At the r²SCAN on HSE06 geometries level, $\mathrm{Mn_{Al}}$ in α-Al$_2$O$_3$ (space group No. 167) (charge +1, spin 3/2, about C3 symmetry, nucleus: O with 3 Al at 1.88 to 2.02 Å and 1 Mn at 1.92 Å, 1.92 Å from the atom with the most spin, mean of 3 alike) (remark: the sign means little, as η is near 1) shows a quadrupolar coupling constant χ of oxygen-17 of -3.28 MHz.
According to r²SCAN on HSE06 geometries, the $\mathrm{Al_{Zr}}$–$\mathrm{Cl_{O}}$ complex in monoclinic ZrO$_2$ (space group No. 14) (charge +1, spin 1/2, on the O site with 3 Zr at a mean 2.09 Å, about C1 symmetry, nucleus: O with 1 Al at 1.97 Å and 3 Zr at 2.18 to 2.60 Å, 2.65 Å from the atom with the most spin) (remark: this charge is never the stable one; the sign means little, as η is near 1) has a quadrupolar coupling constant χ of oxygen-17 of 1.48 MHz.
According to r²SCAN on HSE06 geometries, $\mathrm{Au_{Ge}}$ in argutite (GeO$_2$) (charge -1, spin 1, about D2h symmetry, nucleus: O with 2 Ge at 1.82 to 1.84 Å and 1 Au at 2.08 Å, 2.08 Å from the atom with the most spin, mean of 4 alike) has a quadrupolar coupling constant χ of oxygen-17 of 8.14 MHz and a N↑ − N↓ in the atom's Voronoi cell of 0.154 electrons.
According to r²SCAN on HSE06 geometries, the $\mathrm{In_{Hf}}$–$\mathrm{N_{O}}$ complex in m-HfO$_2$ (charge +1, spin 1/2, on the O site with 3 Hf at a mean 2.08 Å, about C1 symmetry, nucleus: O with 3 Hf at 2.07 to 2.16 Å, 2.59 Å from the atom with the most spin) has a quadrupolar coupling constant χ of oxygen-17 of 0.66 MHz and a N↑ − N↓ in the atom's Voronoi cell of 0.038 electrons.
According to r²SCAN on HSE06 geometries, the $\mathrm{Cu_{Zn}}$–$\mathrm{N_{O}}$ complex in ZnO (charge -1, spin 1/2, about C3v symmetry, nucleus: O with 4 Zn at 1.95 to 2.03 Å, 4.91 Å from the atom with the most spin, mean of 3 alike) has a quadrupolar coupling constant χ of oxygen-17 of 0.50 MHz and a N↑ − N↓ in the atom's Voronoi cell of 0.009 electrons.
According to r²SCAN on HSE06 geometries, $\mathrm{Tc_{Mg}}$ in MgO (charge +1, spin 1, about D4h symmetry, nucleus: O with 1 Tc at 2.12 Å and 5 Mg at 2.12 Å, 2.12 Å from the atom with the most spin, mean of 4 alike) has a quadrupolar coupling constant χ of oxygen-17 of -2.83 MHz and a N↑ − N↓ in the atom's Voronoi cell of 0.036 electrons.